Computed values

An As substitutional on Ti in Ti-Au compound TiAu₂ (I4/mmm, No. 139) (1 in 9) was studied in GGA-PBEsol, where its mean density of states in a window of roughly ±0.4 eV centred on EF equals 0.672 states/eV per atom, its degree of spin polarisation around EF equals 8.77 %, its total spin magnetic moment of the cell equals 1.194 Bohr magnetons and its largest atomic spin magnetic moment equals 0.226 Bohr magnetons.